Simulation summary

[PET-OMat-S (machine-learned potential)] Ru2GeZn (space group P4/mmm, #123): lowest optical phonon at the zone centre (negative if imaginary) = 101.9 cm⁻¹